DFT results

Formula, Symmetry, Case, Method, Remark, Result
VN, "P-6m2, hexagonal", "vacancy-mediated Cd diffusion, N-site substitutional–vacancy pair, vacancy also on the N site", r2SCAN, not checked against measurements; a structure wasn't relaxed in its final electronic state; an upper bound; activation energies built on it missed their lab check, "barrier to migration parallel to the (001) plane 3.69 eV; upper bound on the barrier to 3D long-range migration, E_m 4.00 eV; highest transition-state energy among the impurity hops, referenced to the ground-state impurity–vacancy complex 1.64 eV"
HfC, "Fm-3m, cubic", "vacancy-mediated Ta diffusion, Hf-site substitutional–vacancy pair, vacancy also on the Hf site", PBEsol on r²SCAN geometries, not checked against measurements; activation energies built on it missed their lab check, "E_m (3D) 6.43 eV; highest transition-state energy among the impurity hops, referenced to the ground-state impurity–vacancy complex 6.43 eV"
RuSi, "Pm-3m, cubic", "vacancy-mediated Ti diffusion, Ru-site substitutional–vacancy pair, vacancy also on the Ru site", r2SCAN, not checked against measurements; an upper bound; sensitive to the numerical settings; activation energies built on it missed their lab check, "E_m (3D) 3.74 eV; highest transition-state energy among the impurity hops, referenced to the ground-state impurity–vacancy complex 1.74 eV"
diffusion of the interstitial O in bulk tetragonal MoSi2, -, -, RPBE+D4, the same calculation in r2SCAN missed its lab check, activation energy for migration 0.82 eV
CoSi2, "Fm-3m, cubic", "vacancy-mediated Fe diffusion, Co-site substitutional–vacancy pair, vacancy also on the Co site", PBEsol on r²SCAN geometries, not checked against measurements; an upper bound; a lower path may be missing; activation energies built on it missed their lab check, "E_m (3D) 2.42 eV; highest transition-state energy among the impurity hops, referenced to the ground-state impurity–vacancy complex 2.18 eV"
W2C, "P-31m, trigonal", "vacancy-mediated Be diffusion, W-site substitutional–vacancy pair, vacancy also on the W site", RPBE on r²SCAN geometries, not checked against measurements; activation energies built on it missed their lab check, "barrier to migration parallel to the (001) plane 2.44 eV; upper bound on the barrier to 3D long-range migration, E_m 2.60 eV; highest transition-state energy among the impurity hops, referenced to the ground-state impurity–vacancy complex 2.27 eV"
diffusion of the O interstitial or interstitialcy along the Σ5 (310)[001] symmetric tilt grain boundary in rock-salt TiN, -, -, r2SCAN, not checked against measurements, "energy barrier to migration along [001] 2.82 eV; energy barrier to migration along [1-30] 2.70 eV; minimum migration barrier over directions, relative to the bulk value 1.64 eV; migration barrier in the easiest direction minus the bulk's, plus the segregation energy -3.18 eV"
Ru2Al3, "I4/mmm, tetragonal", "vacancy-mediated Ta diffusion, Al-site substitutional–vacancy pair, vacancy also on the Al site", r2SCAN, "not checked against measurements; a lower, disordered structure isn't counted; activation energies built on it missed their lab check", "barrier to migration parallel to the (001) plane 1.53 eV; upper bound on the barrier to 3D long-range migration, E_m 4.11 eV; highest transition-state energy among the impurity hops, referenced to the ground-state impurity–vacancy complex 1.53 eV"
OsAl, Pm-3m, "Li migration by the vacancy mechanism, on Al's site, paired with a vacancy of Al", r2SCAN, "not checked against measurements; a lower, disordered structure isn't counted; a lower path may be missing; activation energies built on it missed their lab check", "E_m (3D) 3.48 eV; highest transition-state energy among the impurity hops, referenced to the ground-state impurity–vacancy complex 3.48 eV"
HfN, "Fm-3m, cubic", "vacancy-mediated Cd diffusion, Hf-site substitutional–vacancy pair, vacancy also on the Hf site", RPBE on r²SCAN geometries, not checked against measurements; activation energies built on it missed their lab check, "E_m (3D) 4.00 eV; highest transition-state energy among the impurity hops, referenced to the ground-state impurity–vacancy complex 1.04 eV"
Ni2Si, "Pnma, orthorhombic", "vacancy-mediated La diffusion, Ni-site species + V_Ni pair, cell setting with b < a < c", optB86b-vdW on r²SCAN geometries, "not checked against measurements; the whole cell distorts, so it may depend on the cell's size; activation energies built on it missed their lab check", "activation energy for migration in the [010] direction 2.15 eV; upper bound on the barrier to 3D long-range migration, E_m 2.25 eV; highest transition-state energy among the impurity hops, referenced to the ground-state impurity–vacancy complex 2.13 eV"
WC, "P-6m2, hexagonal", "vacancy-mediated Pt diffusion, W-site substitutional–vacancy pair, vacancy also on the W site", RPBE on r²SCAN geometries, not checked against measurements; activation energies built on it missed their lab check, "barrier to migration parallel to the (001) plane 3.98 eV; upper bound on the barrier to 3D long-range migration, E_m 4.33 eV; highest transition-state energy among the impurity hops, referenced to the ground-state impurity–vacancy complex 3.44 eV"